Simulation summary

We ran GGA-PBEsol on AlGa3O6 (Cm) (+1.5% biaxial strain in the (001) plane) and found that its volume per atom is 10.5 A^3/atom.

When Ga₂AlBN₂As₂ (P3m1) is calculated with RPBE+D3, the volume per atom is 15.0 A^3/atom.

We ran GGA-PBE on Cs₂Pb₂Br₃I₃ (Pmmm) and found that its ΔE_f is -1.26 eV per atom.

We ran GLLB-SC on TiPtS₄ (P2/m) and found that its harmonic average of the effective mass of holes over crystal directions is 0.494 m_0.